DFT results

aluminum nitride, vacancy–vacancy complex (VAl–VN), net spin moment: 0 μB for charge 0, 1 μB for charge -1 by hybrid DFT (HSE06) (remark: a lower electronic state was found; such values missed their lab check) → emission bandwidth at 0 K for electron capture by a center of charge 0 0.56 eV, spectral width of the emission at T = 0 K (h⁺ capture, initial q = -1) 0.48 eV
alpha-quartz silica, carbon–germanium complex (CSi–GeSi), net spin moment: 1 μB for charge -1, 0 μB for charge -2 by hybrid DFT (HSE06) (remark: one charge is never the lowest (negative U); the same atoms are lower as another defect; such values missed their lab check) → spectral width of the emission at T = 0 K (h⁺ capture, initial q = -2) 0.63 eV
4H-SiC in P63mc, Zn on Si's site, on the hexagonal site of Si, net spin 1 μB at charge -1 and 0 μB at charge -2 by DFT (r2SCAN) (remark: such values missed their lab check) → emission bandwidth at 0 K for electron capture by a center of charge -1 0.37 eV, spectral width of the emission at T = 0 K (h⁺ capture, initial q = -2) 0.27 eV
hexagonal lanthanum oxide in #164, nitrogen-for-oxygen substitution (NO), net spin moment: 1 μB for charge 0, 0 μB for charge -1 by HISS (remark: such values missed their lab check) → emission bandwidth at 0 K for electron capture by a center of charge 0 0.44 eV
m-hafnium oxide, iron interstitial (Feᵢ), net spin moment: 4 μB for charge +2, 3 μB for charge +1 by DFT (r2SCAN) (remark: the spin is unsure; a lower electronic state was found; the host also self-traps holes; such values missed their lab check) → spectral width of the emission at T = 0 K (h⁺ capture, initial q = +1) 0.49 eV
α-alumina, yttrium–vacancy complex (YAl–VO), spin-polarized, total moment 0 μB at charge state +2 and 1 μB at charge state +1, not the lowest-energy structure but a metastable one at charge state +1 by HISS (remark: such values missed their lab check) → emission bandwidth at 0 K for electron capture by a center of charge +2 0.76 eV, spectral width of the emission at T = 0 K (h⁺ capture, initial q = +1) 0.78 eV
β-Ga2O3 in C2/m, Zr on Ga's site next to a vacancy of O, on the Ga site with 6 O neighbours at a mean 2.00 Å and the O site with 4 Ga neighbours at a mean 2.01 Å, net spin 1 μB at charge +2 and 0 μB at charge +1, in a metastable form at charge +2 and +1 by HISS (remark: one charge is never the lowest (negative U); the pair isn't bound at some charges; such values missed their lab check) → emission bandwidth at 0 K for electron capture by a center of charge +2 0.51 eV
germanium, substitutional palladium (PdGe), net spin moment: 1 μB for charge +1, 0 μB for charge 0 by hybrid DFT (HSE06) (remark: the spin is unsure; such values missed their lab check) → emission bandwidth at 0 K for electron capture by a center of charge +1 0.09 eV
beta-Si3N4 in P63/m, Mg on Si's site next to Si on N's site, on the N site with 3 Si neighbours at a mean 1.74 Å, net spin 0 μB at charge -1 and 1 μB at charge -2, in a metastable form at charge -1 by hybrid DFT (HSE06) (remark: such values missed their lab check) → spectral width of the emission at T = 0 K (h⁺ capture, initial q = -2) 0.48 eV
zinc oxide, molybdenum-for-zinc substitution (MoZn), net spin moment: 0 μB for charge +4, 1 μB for charge +3 by hybrid DFT (HSE06) (remark: an unsure charge correction; such values missed their lab check) → emission bandwidth at 0 K for electron capture by a center of charge +4 0.47 eV
silicon, sulfur–sulfur complex (SSi–SSi), net spin moment: 1 μB for charge +1, 0 μB for charge 0 by DFT (r2SCAN) (remark: depends on the cell's size; such values missed their lab check) → emission bandwidth at 0 K for electron capture by a center of charge +1 0.04 eV, spectral width of the emission at T = 0 K (h⁺ capture, initial q = 0) 0.04 eV
monoclinic ZrO2 in P21/c, Ga on Zr's site, net spin 1 μB at charge 0 and 0 μB at charge -1 by HISS (remark: the same atoms are lower as another defect; such values missed their lab check) → emission bandwidth at 0 K for electron capture by a center of charge 0 0.57 eV
HZO in #7, sulfur-for-oxygen substitution (SO), on the O sublattice with 2 Hf and 1 Zr neighbours, average bond length 2.11 Å, total magnetization 1 μB for q = +1 and 0 μB for q = 0 by HISS (remark: one charge is never the lowest (negative U); the host also self-traps holes; such values missed their lab check) → spectral width of the emission at T = 0 K (h⁺ capture, initial q = 0) 0.48 eV
rhombohedral LaAlO3 in R-3c, Co on Al's site, net spin 2 μB at charge 0 and 3 μB at charge -1, in a metastable form at charge 0 by HISS (remark: a lower electronic state was found; such values missed their lab check) → emission bandwidth at 0 K for electron capture by a center of charge 0 0.68 eV, spectral width of the emission at T = 0 K (h⁺ capture, initial q = -1) 0.63 eV